Computed values

formula & space group & functional & states at the Fermi level per eV per atom of its element (Y 4d) & states at the Fermi level per eV per atom of its element (Rh 4d) & states at the Fermi level per eV per atom of its element (Pt 5d) & states at the Fermi level per eV per atom of its element (In 5s) & states at the Fermi level per eV per atom of its element (In 5p) \\
\hline
intermetallic YRhPtIn & F$\bar{4}$3m, No. 216 & r2SCAN & 0.43 & 0.95 & 0.44 & 0.069 & 0.48 \\